First-principles data

We ran DFT (r2SCAN) on IrPbSn (#123) (superlattice period 2 + 2) and found that its reflectance R at λ = 589 nm is 62.11 %, its n(589 nm) is 2.667, its 589 nm extinction coefficient is 3.835, its n(193 nm) is 1.351 and its 193 nm extinction coefficient is 2.329.
When Ag3Pt (#221) is calculated with DFT (LDA), the reflectance R at λ = 589 nm is 60.23 %, the n(589 nm) is 1.849, the 589 nm extinction coefficient is 3.237, the n(193 nm) is 1.100 and the 193 nm extinction coefficient is 1.405.